Simulation summary

crystal	theory	energy change for site exchange with a surface atom [eV]
single Sn atom adsorbed on Pt(100)	r²SCAN+rVV10	0.559
single Sb atom adsorbed on Al(110)	r²SCAN+rVV10	0.766